- NaLiMg2I6 in No. 8: r2SCAN+D3(BJ) heat of formation -1.48 eV/atom
- BaCaCu in P4/nmm: r2SCAN+SOC heat of formation 0.05 eV/atom
- Ca2TlInBr5Cl in No. 1: optB88-vdW (remark: doubtful: it includes the strain energy of another functional's geometry) heat of formation -1.87 eV/atom
- Lu3GaAlN5 in No. 107: MS-B86bl heat of formation -1.02 eV/atom
- SrCaPBr in No. 160: r2SCAN heat of formation -1.85 eV/atom
- Sr2CuZnO4 in No. 123: HSE06 heat of formation -1.77 eV/atom
- Ta2WCN2 in No. 38: r2SCAN heat of formation -0.94 eV/atom
- Sc2Si in No. 63: PBEsol heat of formation -0.63 eV/atom
- Ni3AuSn2 in No. 191: r2SCAN heat of formation -0.08 eV/atom
- L12 HfPt3 in Pm-3m: LDA heat of formation -1.11 eV/atom; vs observed: HfPt3 (P63/mmc): formation enthalpy = -513 kJ/mol (298 K)
- CsRbPdCl4 in No. 47: HSE06 heat of formation -1.58 eV/atom
- HfVTi2N4 in Pmm2: PBEsol heat of formation -1.62 eV/atom
- Sn2Ge2SSe3 in No. 160: r2SCAN heat of formation -0.28 eV/atom
- Yb6LuScO2 in No. 225: HSE06 heat of formation -0.86 eV/atom
- Tl2CdZnF6 in No. 225: PBEsol heat of formation -2.03 eV/atom
- InSbO4 in No. 141: PBEsol heat of formation -1.30 eV/atom
- Ti4W in No. 87: PBEsol heat of formation 0.02 eV/atom
- In5Ga2As3P4 in No. 160: r2SCAN heat of formation -0.38 eV/atom
- CaGa2Sb2O7 in No. 155: SOGGA (remark: doubtful: it includes the strain energy of another functional's geometry) heat of formation -1.85 eV/atom
- VClBr3 in No. 31: r2SCAN+rVV10 heat of formation -1.24 eV/atom
- LaTlS2 in No. 160: r2SCAN heat of formation -1.73 eV/atom
- Ru2CoAl3 in No. 123: r2SCAN heat of formation -0.65 eV/atom
- AgZn3InO5 in No. 1: PBEsol heat of formation -1.20 eV/atom
- Ta7In in No. 225: HSE06 (remark: doubtful: it includes the strain energy of another functional's geometry) heat of formation 0.14 eV/atom